* ferroelectric Pca2_1 Hf0.5Zr0.5O2(111) film sandwiched between Ru(0001) electrodes under short-circuit conditions, abrupt monodomain MFM stack, ordered alloy of 8 cation layers, hcp Ru strained to the ferroelectric's lattice, P with respect to cubic fluorite: PBEsol on r2SCAN+rVV10 geometries (remark: not checked against measurements) out-of-plane electric field in the film (negative if it opposes the polarization) 0.9 MV/cm
* orthorhombic (Pca2_1) Hf0.5Zr0.5O2(001) ferroelectric capacitor with C-terminated TaC(111) electrodes at zero bias, 8 cation planes thick, ordered alloy, rock-salt TaC strained to fit the film, single domain, polarization counted from cubic fluorite: RPBE on r2SCAN+rVV10 geometries (remark: not checked against measurements; an electrode reconstructed; an interface reacted) out-of-plane electric field in the film (negative if it opposes the polarization) 1.1 MV/cm
* SrRuO3/t-PbTiO3 (P4mm)/SrRuO3 (001) junction with RuO2-terminated electrodes at zero bias (short circuit), 17 cation planes thick, ending in PbO, cubic perovskite SrRuO3 strained to fit the film, abrupt single-domain model, with Sr in place of all the outermost cations at its top interface, polarized toward the top interface: TASK on r2SCAN+rVV10 geometries (remark: not checked against measurements; carriers spilled into the film in r2SCAN+rVV10, so barriers and fields reflect a pinned band edge, not the interface) out-of-plane electric field in the film (negative if it opposes the polarization) -5.2 MV/cm
* ferroelectric Pca2_1 Hf0.5Zr0.5O2(001) film sandwiched between Cu(111) electrodes under short-circuit conditions, 8 cation planes in the ordered alloy film, lattice mismatch taken up by straining the fcc copper, sharp-interface monodomain model, polarization relative to the cubic fluorite parent: LDA on r2SCAN+rVV10 geometries (remark: not checked against measurements) out-of-plane electric field in the film (negative if it opposes the polarization) 2.3 MV/cm
* orthorhombic (Pca2_1) Hf0.5Zr0.5O2(001) ferroelectric capacitor with Nb-terminated NbN(111) electrodes at zero bias, 8 cation layers, ordered alloy, rock-salt NbN strained to match the film, abrupt interfaces, single domain, polarization referenced to cubic fluorite: RPBE on r2SCAN+rVV10 geometries (remark: not checked against measurements; an electrode reconstructed; a band edge may be pinned at the Fermi level) out-of-plane electric field in the film (negative if it opposes the polarization) -3.2 MV/cm
* short-circuited Pd/PbTiO3/Pd heterostructure (tetragonal P4mm film, all layers (001)-oriented), 17 cation planes thick, ending in TiO2, fcc Pd strained to fit the film, abrupt single-domain model: TASK on r2SCAN+rVV10 geometries (remark: not checked against measurements; carriers spilled into the film in r2SCAN+rVV10, so barriers and fields reflect a pinned band edge, not the interface) out-of-plane electric field in the film (negative if it opposes the polarization) -3.8 MV/cm
* wurtzite-phase AlN (0001) layer between two grounded N-terminated VN (111) contacts, 8-cation-layer monodomain film, abrupt interfaces, NaCl-type VN strained to match: PBEsol on r2SCAN+rVV10 geometries (remark: not checked against measurements; the electrode is strained by up to 5.6%; an electrode reconstructed) out-of-plane electric field in the film (negative if it opposes the polarization) 2.7 MV/cm
* orthorhombic (Pca2_1) ZrO2(111) ferroelectric capacitor with N-terminated WN(0001) electrodes at zero bias, film: 6 cation layers, single domain, electrodes: NiAs-type WN strained to film, interfaces: abrupt, polarization reference: cubic fluorite: r2SCAN+rVV10 (remark: not checked against measurements; an electrode reconstructed) out-of-plane electric field in the film (negative if it opposes the polarization) -6.2 MV/cm
* ferroelectric Pca2_1 Hf0.5Zr0.5O2(001) film sandwiched between Mo(110) electrodes under short-circuit conditions, 8 cation planes thick, ordered alloy, bcc Mo strained to fit the film, abrupt single-domain model, polarization counted from cubic fluorite, with W in place of all the outermost cations and 1 O added for each outermost cation at its top interface, polarized away from the top interface: r2SCAN+rVV10 (remark: not checked against measurements; the film became distorted at an interface) out-of-plane electric field in the film (negative if it opposes the polarization) -4.3 MV/cm
* a shorted capacitor of polar (Pca21) Hf0.5Zr0.5O2 (001) between W(110) electrodes, 8 cation planes thick, ordered alloy, bcc W strained to fit the film, abrupt single-domain model, polarization counted from cubic fluorite, with 1/2 O added for each outermost cation at its top interface, polarized toward the top interface: PBEsol on r2SCAN+rVV10 geometries (remark: not checked against measurements) out-of-plane electric field in the film (negative if it opposes the polarization) -0.7 MV/cm
* a shorted capacitor of tetragonal (P4mm) BaTiO3 (001) between TiC(001) electrodes, 16 cation planes thick, ending in TiO2 below and BaO above, rock-salt TiC strained to fit the film, abrupt single-domain model, polarized away from the top interface: TASK on r2SCAN+rVV10 geometries (remark: not checked against measurements; the electrode is strained by up to 8.2%; sensitive to the k-mesh; carriers spilled into the film in r2SCAN+rVV10, so barriers and fields reflect a pinned band edge, not the interface) out-of-plane electric field in the film (negative if it opposes the polarization) 0.1 MV/cm
* shorted ferroelectric capacitor of (001)-oriented HfO2 (space group Pca2_1) with LaO-terminated LaNiO3(001) electrodes, 8 cation planes thick, cubic perovskite LaNiO3 strained to fit the film, abrupt single-domain model, polarization counted from cubic fluorite: RPBE on r2SCAN+rVV10 geometries (remark: not checked against measurements; the electrode is strained by up to 6.6%; an electrode reconstructed) out-of-plane electric field in the film (negative if it opposes the polarization) -1.6 MV/cm
* a shorted capacitor of wurtzite AlN (0001) between Ti(0001) electrodes, 8 cation planes thick, hcp Ti strained to fit the film, single domain: self-consistent HSE06 on r2SCAN+rVV10 geometries (remark: not checked against measurements; the electrode is strained by up to 5.9%; an interface reacted; a hybrid is unreliable in the metal) out-of-plane electric field in the film (negative if it opposes the polarization) 6.4 MV/cm
* short-circuited Pt/BaTiO3/Pt heterostructure (tetragonal P4mm film, all layers (001)-oriented), thickness 17 cation planes, terminated by BaO, in-plane biaxial strain -2%, face-centered cubic platinum strained to match the ferroelectric, abrupt junctions, single-domain state: LDA on r2SCAN+rVV10 geometries (remark: not checked against measurements; a band edge may be pinned at the Fermi level) out-of-plane electric field in the film (negative if it opposes the polarization) 1.1 MV/cm
* Al(111)/w-Al0.67Sc0.33N(0001)/Al(111) capacitor in short circuit, 8 cation planes thick, ordered alloy with zigzag chains of the rarer cation, fcc Al strained to fit the film, abrupt single-domain model, with 1 N added for each outermost cation at its top interface, polarized toward the top interface: TASK on r2SCAN+rVV10 geometries (remark: not checked against measurements; an electrode reconstructed; a band edge is near the Fermi level in r2SCAN+rVV10, so carriers may spill into the film) out-of-plane electric field in the film (negative if it opposes the polarization) -4.0 MV/cm
* short-circuited Pt/PbTiO3/Pt heterostructure (tetragonal P4mm film, all layers (001)-oriented), 25 cation planes thick, ending in TiO2, fcc Pt strained to fit the film, abrupt single-domain model: PBEsol on r2SCAN+rVV10 geometries (remark: not checked against measurements; a band edge may be pinned at the Fermi level) out-of-plane electric field in the film (negative if it opposes the polarization) -0.9 MV/cm
* shorted capacitor of wurtzite Al0.67Sc0.33N (0001) on Pt(111) and under Ti-ended TiN(111), 8 cation planes thick, ordered alloy with zigzag chains of the rarer cation, fcc Pt and rock-salt TiN strained to fit the film, abrupt single-domain model, polarized toward the top interface: r2SCAN+rVV10 (remark: not checked against measurements; the top electrode is strained by up to 5.6%) out-of-plane electric field in the film (negative if it opposes the polarization) -0.8 MV/cm
* short-circuited CoSi2(001)/Hf0.5Zr0.5O2(001)/CoSi2(001) capacitor with a ferroelectric Pca2_1 film and Co-terminated electrodes, 8 cation layers thick, ordered alloy, fluorite-type CoSi2 strained to match the film, abrupt interfaces, single domain, polarization referenced to cubic fluorite: PBEsol on r2SCAN+rVV10 geometries (remark: not checked against measurements; the electrode is strained by up to 5.1%) out-of-plane electric field in the film (negative if it opposes the polarization) 6.1 MV/cm
* short-circuited NiSi2(001)/HfO2(001)/NiSi2(001) capacitor with a ferroelectric Pca2_1 film and Si-terminated electrodes, film thickness 8 cation planes, fluorite-structured NiSi2 strained in-plane to match the film, atomically sharp interfaces, single-domain state, P measured from cubic fluorite: PBEsol in Quantum ESPRESSO on r2SCAN+rVV10 geometries (remark: not checked against measurements; the electrode is strained by up to 6.7%; an electrode reconstructed) out-of-plane electric field in the film (negative if it opposes the polarization) -1.1 MV/cm
* a shorted capacitor of wurtzite Al0.75Y0.25N (0001) between Ta-ended TaN(111) electrodes, 8 cation planes thick, ordered alloy with zigzag chains of the rarer cation, rock-salt TaN strained to fit the film, abrupt single-domain model: TASK on r2SCAN+rVV10 geometries (remark: not checked against measurements; the electrode is strained by up to 7.8%; an electrode reconstructed) out-of-plane electric field in the film (negative if it opposes the polarization) 2.2 MV/cm
* orthorhombic (Pca2_1) ZrO2(001) ferroelectric capacitor with Ti-terminated TiN(111) electrodes at zero bias, 6 cation layers, rock-salt TiN strained to match the film, abrupt interfaces, single domain, polarization referenced to cubic fluorite: TASK on r2SCAN+rVV10 geometries (remark: not checked against measurements; the film is so thin that its interfaces distort its middle) out-of-plane electric field in the film (negative if it opposes the polarization) -3.2 MV/cm
* wurtzite-phase Ga0.67Sc0.33N (0001) layer between two grounded Nb-terminated NbN (111) contacts, t_FE = 8 cation layers, ordered alloy (minority-cation zigzag chains), B1-NbN strained to match the FE, single domain, abrupt electrode/FE interfaces: RPBE on r2SCAN+rVV10 geometries (remark: not checked against measurements; the electrode is strained by up to 6.2%) out-of-plane electric field in the film (negative if it opposes the polarization) -0.9 MV/cm
* wurtzite-phase AlN (0001) layer between two grounded N-terminated NbN (111) contacts, 8-cation-layer monodomain film, abrupt interfaces, NaCl-type NbN strained to match: r2SCAN+rVV10 (remark: not checked against measurements; an electrode reconstructed) out-of-plane electric field in the film (negative if it opposes the polarization) -5.8 MV/cm
* Pt(111)/w-Al0.67Sc0.33N(0001)/Pt(111) capacitor in short circuit, 8 cation planes thick, ordered alloy with zigzag chains of the rarer cation, fcc Pt strained to fit the film, abrupt single-domain model, with 1/3 H added for each outermost cation at its top interface, polarized away from the top interface: RPBE on r2SCAN+rVV10 geometries (remark: not checked against measurements) out-of-plane electric field in the film (negative if it opposes the polarization) 0.9 MV/cm